Computed values

crystal; symmetry; method; result
monoclinic KMgCl3·6H2O; C2/c; r2SCAN; "K 3p electron count per atom (filled states) 6.0; barycentre of the filled part of the K 3p band referenced to the valence band edge Ev -11.06 eV; O 2p electron count per atom (filled states) 5.1; barycentre of the filled part of the O 2p band referenced to the valence band edge Ev -3.25 eV; H 1s electron count per atom (filled states) 0.4; barycentre of the filled part of the H 1s band referenced to the valence band edge Ev -6.07 eV"
La5Ga2Bi2; Cmce; r2SCAN+rVV10; net spin magnetisation including spin-orbit coupling 1.09 μB per formula unit
orthorhombic La2YbH8; Immm; r2SCAN; "zz component of the La electric-field-gradient tensor in its principal axis system -5.18 ×10²¹ V/m²; EFG asymmetry (La) 0.36; La quadrupolar coupling magnitude 25.8 MHz; highest nuclear quadrupole resonance frequency of lanthanum 5.46 MHz"
rhombohedral SrMg2Zn2Ga2; R-3m; r2SCAN; "mean atoms-in-molecules (AIM) charge on Sr 1.37 e; mean atoms-in-molecules (AIM) charge on Mg 1.47 e; mean atoms-in-molecules (AIM) charge on Zn -0.61 e; mean atoms-in-molecules (AIM) charge on Ga -1.54 e"